DFT results

The (11-20) surface of Y4RuCu2Zn (R-3m) (12.2 Å film) was studied in r²SCAN, where its mean distance to the nearest neighbour equals 2.857 Å, its distance between the film's outermost nuclei equals 10.04 Å and its shortest distance between two atoms equals 2.716 Å. A (101) slab of La5Ag4Cu (P4/mmm) (3.6 Å film) was studied in r²SCAN, where its mean distance to the nearest neighbour equals 2.886 Å, its distance between the film's outermost nuclei equals 2.342 Å and its shortest distance between two atoms equals 2.740 Å. Within HSE06+D3, an ultrathin sheet of HfSn2S2Se4 (C2/m) (1 layer) is found to have a mean distance to the nearest neighbour of 2.623 Å, a height between the outermost atoms of 3.193 Å, a lattice constant a of 3.731 Å and a lattice constant b of 19.50 Å. A (110) slab of LiPF6 (Fm-3m) (12.9 Å film) was studied in HSE, where its mean distance to the nearest neighbour equals 1.650 Å, its distance between the film's outermost nuclei equals 12.66 Å and its shortest distance between two atoms equals 1.569 Å. Within r²SCAN, the (010) surface of Ta2NbAsP2 (Amm2) (10.0 Å film) is found to have a mean distance to the nearest neighbour of 2.506 Å, a distance between the film's outermost nuclei of 8.863 Å and a shortest distance between two atoms of 2.441 Å. A (10-10) slab of Hf5In (P-62m) (4.7 Å film) was studied in r²SCAN, where its mean distance to the nearest neighbour equals 2.936 Å, its distance between the film's outermost nuclei equals 2.913 Å and its shortest distance between two atoms equals 2.876 Å. A (001) film of Ag4Cu (about 9 Å thick ({111} on the underlying cubic axes), with Zn for the outermost Ag) was studied in GGA-PBEsol, where its mean distance to the nearest neighbour equals 2.610 Å, its height between the outermost atoms equals 6.751 Å and its distance from a replaced site to the nearest atom of the rest of the film equals 2.545 Å. Within GGA-PBEsol, a (101)-cut slab of V8Sn (about 12 Å thick ({310} on the underlying cubic axes), with Ge for the outermost Sn) is found to have a mean distance to the nearest neighbour of 2.437 Å, a height between the outermost atoms of 9.965 Å and a distance from a replaced site to the nearest atom of the rest of the film of 2.588 Å. Within r²SCAN, the (101) surface of BaFe2Si2 (I4/mmm) (15.2 Å film) (remark: doubtful: the cells may be in different spin or electronic states, so their differences needn't come from the stated change) is found to have a mean distance to the nearest neighbour of 2.481 Å and a shortest distance between two atoms of 2.248 Å. The (110) surface of Bi2Ge2O7 (C2/m) (5.7 Å film) was studied in HSE, where its mean distance to the nearest neighbour equals 1.824 Å, its distance between the film's outermost nuclei equals 4.165 Å and its shortest distance between two atoms equals 1.722 Å. A (10-10) slab of Cs2UI6 (P-3m1) (7.1 Å film) was studied in GGA-PBEsol, where its mean distance to the nearest neighbour equals 3.161 Å, its distance between the film's outermost nuclei equals 4.697 Å and its shortest distance between two atoms equals 2.949 Å. Within r²SCAN, a (110) slab of HfPd4Zn5 (P4/mmm) (4.4 Å film) is found to have a mean distance to the nearest neighbour of 2.595 Å, a distance between the film's outermost nuclei of 2.417 Å and a shortest distance between two atoms of 2.544 Å. Within r²SCAN, a (100) slab of CoNi4 (I4/m) (8.2 Å film) is found to have a mean distance to the nearest neighbour of 2.387 Å, a distance between the film's outermost nuclei of 7.461 Å and a shortest distance between two atoms of 2.337 Å. Within r²SCAN, a (110) slab of HfAu2Zn (Fm-3m) (4.6 Å film) is found to have a mean distance to the nearest neighbour of 2.757 Å, a distance between the film's outermost nuclei of 2.817 Å and a shortest distance between two atoms of 2.707 Å. Within r²SCAN, the (010) surface of V2TaNbO8 (Immm) (9.8 Å film) is found to have a mean distance to the nearest neighbour of 1.907 Å, a distance between the film's outermost nuclei of 8.906 Å and a shortest distance between two atoms of 1.792 Å. Within r²SCAN, a (11-20) slab of ordered Ba0.5Sr0.25Ca0.25 (R3m) (6.2 Å film) is found to have a mean distance to the nearest neighbour of 4.130 Å, a distance between the film's outermost nuclei of 4.680 Å and a shortest distance between two atoms of 3.794 Å. Within GGA-PBEsol, a (001) slab of Ti2VPd8 (C2/m) (11.9 Å film) is found to have a mean distance to the nearest neighbour of 2.593 Å, a distance between the film's outermost nuclei of 10.98 Å and a shortest distance between two atoms of 2.487 Å. A (10-10) slab of HfZr2 (P6/mmm) (17.1 Å film) was studied in r²SCAN, where its mean distance to the nearest neighbour equals 2.946 Å, its distance between the film's outermost nuclei equals 15.81 Å and its shortest distance between two atoms equals 2.843 Å. Within GGA-PBEsol, a (110) slab of ScIrCoGa (F-43m) (8.6 Å film) is found to have a mean distance to the nearest neighbour of 2.543 Å, a distance between the film's outermost nuclei of 6.815 Å and a shortest distance between two atoms of 2.451 Å. A (110) slab of Ni3AuZn2 (P4/mmm) (4.0 Å film) was studied in r²SCAN, where its mean distance to the nearest neighbour equals 2.453 Å, its distance between the film's outermost nuclei equals 2.564 Å and its shortest distance between two atoms equals 2.412 Å. A (010) slab of ordered BaSe0.5Te0.5 (Pmmn) (13.5 Å film) was studied in HSE, where its mean distance to the nearest neighbour equals 3.341 Å, its distance between the film's outermost nuclei equals 10.52 Å and its shortest distance between two atoms equals 3.273 Å. A (110) slab of Ag4Sn (I4/m) (9.2 Å film) was studied in r²SCAN, where its mean distance to the nearest neighbour equals 2.817 Å, its distance between the film's outermost nuclei equals 7.909 Å and its shortest distance between two atoms equals 2.760 Å. Within r²SCAN, a (10-10) slab of Au2Cu3InSn6 (P-3m1) (11.2 Å film) is found to have a mean distance to the nearest neighbour of 2.666 Å, a distance between the film's outermost nuclei of 10.08 Å and a shortest distance between two atoms of 2.598 Å. A (110) slab of InSn3Se4 (P4/mmm) (14.8 Å film) was studied in r²SCAN, where its mean distance to the nearest neighbour equals 2.844 Å, its distance between the film's outermost nuclei equals 11.83 Å and its shortest distance between two atoms equals 2.777 Å.